DFT results

Q: What does DFT (r2SCAN) give for the F impurity in a Σ7 [-111](321) symmetric tilt boundary of FCC Rh (with 1.23 solute atoms per square nanometre) (remark: this method missed its lab check)?
A: The segregation energy at the most stable site, relative to the most stable site in bulk Rh (negative = bound) is -1.40 eV.